Computed values

formula  space group  system  method  remark  result
tetragonal FrRb2TaO4  I-42m  fixed FrK2TaO4 cell  PET-MAD-S 1.6 (machine-learned potential)  -  lowest zone-centre optic mode frequency (negative when imaginary) -68.79 cm-1
monoclinic Cu2CdSiSe2Te2  C2  -  LDA  without LO-TO splitting  highest-frequency Γ mode without LO–TO splitting 385 cm-1